formula	theory	highest zone-centre vibration of the computed cell [cm⁻¹]
elpasolite K2NaInF6	PET-MAD-S 1.6 (machine-learned potential)	536.0